DFT results

Formula  Case  Theory  Remark  Result
amorphous indium gallium zinc oxide with an atomic ratio of In:Ga:Zn = 2:1:3  O atom (neighbours Ga at 1.89 Å (which has 4 O), In at 2.16 Å (4 O), In at 2.19 Å (5 O), In at 2.44 Å (5 O); 2.53 Å from the defect) at an O vacancy holding one H (charge +1; as H on metal; the missing O was bonded to 3 In; nearest metals In at 2.1 Å, In at 2.2 Å, In at 2.6 Å, Ga at 2.7 Å and Ga at 3.2 Å)  HSE06 on r2SCAN geometries  such values missed their lab check; a learned potential made the glass  ¹⁷O C_Q 3.21 MHz; ηQ 0.58
bare a-Al2O3  C atom (in C2H5Zn; bonded to 2 H, C and Zn) of reacted ZnEt2 (split into C2H5Zn (on O) and C2H5 (on Al)), adsorbate coverage of 0.90 per nm²  r2SCAN+rVV10  one small patch, and a learned potential made the glass; other products may be lower  d_C-H 1.09 angstrom; C–C bond length 1.54 angstrom; d_C-Zn 1.93 angstrom; vertical distance above the highest heavy atom of the adsorbate-free surface 2.7 angstrom